DFT results

When In substituting for Al (next to 10 Al and 3 Co) in Co2Al5 (P63/mmc) (1 in 20) is calculated with DFT-r2SCAN, the substitution energy E_sub is 0.97 eV.
We ran DFT-PBEsol on In substituting for Ag in Mg3La4Ag (P4/mmm) (1 in 4) and found that its substitution energy E_sub is -0.49 eV.
We ran DFT-PBEsol on Hf substituting for Ta (next to 7 Al, 5 Cu, 1 Ta and 3 W) in Ta3WCu4Al4 (Cm) (1 in 9) and found that its substitution energy E_sub is -0.23 eV.
We ran r2SCAN+D3(BJ)-ATM on a S_{Te} center in Cu2CdGeSe3Te (Cm, no. 8) (1 in 4) (remark: doubtful: it includes the strain energy of another functional's geometry) and found that its substitution energy E_sub is -0.69 eV.
We ran DFT-PBEsol on an Ir_{Mg} center in karrooite (MgTi2O5) (1 in 6) and found that its substitution energy E_sub is 7.70 eV.
When Ge substituting for Al (site 2 of 3) in In4Al3P3As4 (Cm) (1 in 9) is calculated with DFT-HSE06, the substitution energy E_sub is 2.06 eV.
We ran DFT-PBEsol on a N_{O} center (4-fold site) in Ni3O8 (R-3, no. 148) (1 in 24) (remark: not the ground state) and found that its substitution energy E_sub is 0.56 eV.
When Nb substituting for Sc in Mg6LaSc (P4/mmm) (1 in 4) is calculated with DFT-r2SCAN, the substitution energy E_sub is 1.79 eV.
When a Re_{Al} center in AlSb (1 in 16) is calculated with DFT (LDA), the substitution energy E_sub is 3.99 eV.
We ran r2SCAN+SOC on a Si_{Sb} center (3-fold site) in kagome KV3Sb5 (1 in 15) and found that its substitution energy E_sub is 0.40 eV.
We ran DFT-PBEsol on a Br_{At} center (22-fold site) in BaH2At (Cm, no. 8) (1 in 8) and found that its substitution energy E_sub is -0.79 eV.
We ran BEEF-vdW on a Sn_{Se} center (site 1 of 4) in 4Hc-TaSe2 (1 in 24) (remark: doubtful: it includes the strain energy of another functional's geometry) and found that its substitution energy E_sub is 2.24 eV.
We ran BEEF-vdW on an In_{Al} center in chalcopyrite AgAlSe2 (1 in 10) (remark: doubtful: it includes the strain energy of another functional's geometry) and found that its substitution energy E_sub is 0.90 eV.
We ran mBEEF on a Pt_{Cu} center in TiCu2Ga (Fm-3m, no. 225) (1 in 16) (remark: doubtful: it includes the strain energy of another functional's geometry) and found that its substitution energy E_sub is -1.45 eV.
We ran DFT-r2SCAN on a Ge_{Ga} center in chalcopyrite CuGaS2 (1 in 8) and found that its substitution energy E_sub is 2.21 eV.
We ran PET-OMAD-S (machine-learned potential) on a Ge_{Ga} center (site 3 of 4) in Ga2AsSb (Pmn21, no. 31) (1 in 16) and found that its substitution energy E_sub is 0.74 eV.
We ran DFT-HSE06 on Cl substituting for F (site 1 of 3) in BaBOF3 (P21/c) (1 in 24) and found that its substitution energy E_sub is 3.12 eV.
We ran PET-OMat-S (machine-learned potential) on Mg substituting for Na (next to 3 F and 3 O) in Na2BSO4F3 (P-1) (1 in 8) and found that its substitution energy E_sub is -0.28 eV.
We ran DFT-HSE06 on Zn substituting for Mg in MgZr2In (P4/mmm) (1 in 8) (remark: doubtful: it includes the strain energy of another functional's geometry) and found that its substitution energy E_sub is -0.35 eV.
When P substituting for As in chalcopyrite ZnSnAs2 (I-42d) (1 in 16) is calculated with PET-OMAD-S (machine-learned potential), the substitution energy E_sub is -0.04 eV.
When Pb substituting for Cu in CuBS2 (I-42d) (1 in 8) is calculated with DFT-r2SCAN, the substitution energy E_sub is 4.66 eV.
When Mo substituting for W in VWGeSi3 (Amm2) (1 in 6) is calculated with DFT-HSE06, the substitution energy E_sub is -0.49 eV.
When a Li_{Zn} center (14-fold site) in NbCu2Zn3 (P4/mmm, no. 123) (1 in 12) is calculated with DFT-HSE06 (remark: doubtful), the substitution energy E_sub is 0.04 eV.
We ran DFT (LDA) on a Ta_{Ti} center in WTiC2 (Pmm2, no. 25) (1 in 8) (remark: doubtful: it includes the strain energy of another functional's geometry) and found that its substitution energy E_sub is -0.23 eV.
When a Rh_{Ir} center (next to 4 Ir and 8 Nb) in Nb3Ir4Zn (P4/mmm, no. 123) (1 in 16) is calculated with r2SCAN+rVV10, the substitution energy E_sub is 0.21 eV.
We ran DFT-r2SCAN on a Co_{Pd} center in SrPd4In (F-43m, no. 216) (1 in 16) and found that its substitution energy E_sub is 0.86 eV.
We ran DFT-r2SCAN on Zn substituting for Al in CoAl2 (P4/mmm) (1 in 16) and found that its substitution energy E_sub is 0.40 eV.
When a Hf_{Zr} center in ZrTiPd2Cu2In2 (P-4m2, no. 115) (1 in 4) is calculated with DFT-HSE06, the substitution energy E_sub is 0.21 eV.
We ran SCAN+rVV10 on a Sn_{Sb} center in Ba3MnSb2O9 (P-3m1, no. 164) (1 in 4) (remark: doubtful: it includes the strain energy of another functional's geometry) and found that its substitution energy E_sub is -0.66 eV.
We ran DFT (LDA) on a Mg_{Na} center (site 3 of 3) in Na3InCl6 (R3, no. 146) (1 in 9) (remark: doubtful: it includes the strain energy of another functional's geometry) and found that its substitution energy E_sub is 0.56 eV.
When an In_{Al} center (5-fold site) in CaPt4Al6 (P-6m2, no. 187) (1 in 18) is calculated with DFT-PBEsol, the substitution energy E_sub is 1.11 eV.
When Cd substituting for Al (site 1 of 2) in Ti2Ru5Al3 (P-1) (1 in 9) is calculated with DFT-r2SCAN, the substitution energy E_sub is 2.96 eV.